Compound, Symmetry, Functional, Remark, Enthalpy of mixing ΔH_mix from the Fmmm end members La₃InGa and La₃InGe [meV per atom]
orthorhombic La₆In₂GaGe, #22, HSE03, doubtful: it includes the strain energy of another functional's geometry, -4.29